Ba2GeSn(010) in Amm2, no. 38, 5.2 Å thick layer by MACE-MPA-0 (machine-learned potential) => specific surface energy 0.46 J/m^2
GdO2 in C2/m, (010) surface, 5.8 Å film by DFT (PBEsol) => specific surface energy 1.28 J/m^2
B2Ba2CaS6(100) in C2/m, no. 12, 9.9 Å thick layer by DFT (PBEsol) => specific surface energy 0.50 J/m^2
N3NbZr3(110) in Cmcm, no. 63, 12.6 Å thick layer by r2SCAN meta-GGA => specific surface energy 2.99 J/m^2
Al2Cu3(10-11) in R-3m, no. 166, 7.0 Å thick layer by DFT (PBEsol) => specific surface energy 1.45 J/m^2
MoPd12(001) in Im-3, no. 204, 11.0 Å thick layer by HSE06 hybrid DFT (remark: doubtful: it includes the strain energy of another functional's geometry) => specific surface energy 1.62 J/m^2
Ca4FeO5(001) in I4/m, no. 87, 9.4 Å thick layer by r2SCAN meta-GGA => specific surface energy 0.74 J/m^2
Hf4MoPd3 in P4/mmm, (110) surface, 11.5 Å film by r2SCAN meta-GGA => specific surface energy 1.84 J/m^2
CrGeMn2N(100) in I4/mcm, no. 140, 5.2 Å thick layer by HSE06 hybrid DFT (remark: doubtful: it includes the strain energy of another functional's geometry) => specific surface energy 0.80 J/m^2
NiPtTa4(101) in P4/mcc, no. 124, 5.9 Å thick layer by r2SCAN meta-GGA => specific surface energy 2.78 J/m^2
NbW4(100) in C2/m, no. 12, 6.5 Å thick layer by DFT (PBEsol) => specific surface energy 3.92 J/m^2
In2NY6(111) in Fm-3m, no. 225, 11.1 Å thick layer by DFT (PBEsol) => specific surface energy 1.13 J/m^2
Ni5Si(10-10) in P-62m, no. 189, 3.7 Å thick layer by r2SCAN+rVV10 (remark: doubtful: it includes the strain energy of another functional's geometry) => specific surface energy 2.70 J/m^2
Br4Cs2F2Ta(110) in C2/m, no. 12, 6.1 Å thick layer by r2SCAN meta-GGA => specific surface energy 0.07 J/m^2
HfN2Ti(010) in Pmmn, no. 59, 8.7 Å thick layer by PET-OMAD-S (machine-learned potential) => specific surface energy 1.36 J/m^2
Ni5Pt6Si(010) in Cmmm, no. 65, 5.8 Å thick layer by r2SCAN+rVV10 => specific surface energy 2.62 J/m^2